{"compound": "InAlPSb", "space_group": "Pmm2", "system": "-2% uniaxial strain along [001]", "method": "PET-OMAD-S+D3(BJ) (machine-learned potential)", "volume [Å³/atom]": 25.9}
{"compound": "ordered MgS₀.₅Te₀.₃₇₅Se₀.₁₂₅", "space_group": "#156", "method": "GGA-PBE", "volume [Å³/atom]": 27.4}
{"compound": "K₅PH₂", "space_group": "#123", "method": "PET-OMat-S+D3(BJ) (machine-learned potential)", "volume [Å³/atom]": 31.8}
{"compound": "Ge₂SbPTe₅", "space_group": "#156", "method": "DFT-LDA", "volume [Å³/atom]": 26.2}
{"compound": "HfSn2TiO8", "space_group": "C2/m", "method": "LAK", "volume [Å³/atom]": 12.0}
{"compound": "TaTiRu₂Co₂", "space_group": "#44", "system": "-1.5% isotropic strain within the (010) plane", "method": "rev-vdW-DF2", "volume [Å³/atom]": 13.6}
{"compound": "MoCSi", "space_group": "I4mm", "system": "-1.6% biaxial strain in the (001) plane", "method": "GGA-PBE", "volume [Å³/atom]": 11.6}
{"compound": "Ca₆MgTl", "space_group": "#166", "system": "-1.5% isotropic strain within the (0001) plane", "method": "GGA-PBEsol", "volume [Å³/atom]": 32.3}